DFT results

Calculations on TaWMoRu (#216) (ε_biax = +3% in the (001) plane, all other strains zero) with MACE-MPA-0 (machine-learned potential) yield an energy relative to the unstrained structure of 51.51 meV per atom and a mean in-plane stress σ∥ (positive = tensile) of 15.95 GPa.